Simulation summary

L12 CrPt$_3$ [Pm-3m]; PET-OMat-S (machine-learned potential); formation energy -0.26 eV per atom